First-principles data

[LDA] AgAu intermetallic (space group #123), SL with (m, n) = (1, 1): ρ0λ along c = 9.887 10⁻¹⁶ Ω m²